At the PBEsol on HSE06 geometries level, substitutional gold complexed with the lithium interstitial in diamond cubic elemental silicon [Fd-3m] (charge -1, spin 1/2, about C1 symmetry, nucleus: Si with 4 Si at 2.33 to 2.36 Å, 5.92 Å from the atom with the most spin) (remark: the isotropic part lacks core polarization) shows a ²⁹Si isotropic hyperfine coupling constant of -15.8 MHz and a ²⁹Si anisotropic HFCC A_aniso (A∥ = A_iso + 2A_aniso) of -3.22 MHz.